Ga1 Sb3 Ti2 in P-4m2 was studied in DFT (r2SCAN), where its net spin moment equals 0.00 Bohr magnetons per atom. Within r2SCAN+U, Bi1 Dy2 Fe1 O7 in Imma (remark: 4f moments left out) is found to have a net spin moment of 0.00 Bohr magnetons per atom. AgBi4Cu3W8O32 in P-1 was studied in hybrid DFT (HSE06), where its net spin moment equals 0.00 Bohr magnetons per atom. Within DFT (r2SCAN), As1 Zn1 in Pbca is found to have a net spin moment of 0.00 Bohr magnetons per atom. Ge4 Y5 in Cmce was studied in DFT (r2SCAN), where its net spin moment equals 0.00 Bohr magnetons per atom. Within r2SCAN+rVV10, C2 Cl1 La2 in C2/c is found to have a net spin moment of 0.00 Bohr magnetons per atom. Within r2SCAN+rVV10, anhydrite (CaSO4) in Cmcm is found to have a net spin moment of 0.00 Bohr magnetons per atom. Be15 Ni1 O16 in P1 was studied in DFT (r2SCAN) (remark: the magnetic order is undecided), where its net spin moment equals 0.06 Bohr magnetons per atom. Bi1 S2 Sc4 in Pnma was studied in DFT (LDA), where its net spin moment equals 0.00 Bohr magnetons per atom. Within DFT (r2SCAN), Tm5Ni2In4 in Pbam (remark: 4f moments left out) is found to have a net spin moment of 0.00 Bohr magnetons per atom. Within r2SCAN+rVV10, orthorhombic antiperovskite Sr3SiO is found to have a net spin moment of 0.00 Bohr magnetons per atom. Within DFT (r2SCAN), In3 Rh4 Ti1 in I4/mmm is found to have a net spin moment of 0.00 Bohr magnetons per atom.